Calculated properties

| formula | symmetry | functional | remark | result |
|---|---|---|---|---|
| PbHgSeTe | No. 99 | rSCAN | doubtful: it includes the strain energy of another functional's geometry | enthalpy of formation -0.29 eV atom⁻¹ |
| IrCoSi4 | No. 166 | MACE-MPA-0 (machine-learned potential) | - | compression modulus 177 GPa |